Simulation summary

Calculations on a neutral Sc-on-Pt antisite (Sc$_\text{Pt}$) in Sc$_{4}$Pt$_{2}$AgZn in R$\bar{3}$m, No. 166 (32-atom supercell) with MS-PBEl yield a DOS near E$_{F}$ (about ±0.4 eV) of 0.710 states/eV per atom.

Calculations on Fr$_{2}$NaTlCl$_{6}$ in Fm$\bar{3}$m, No. 225 with r²SCAN yield a lattice parameter along the a axis of 10.76 Å.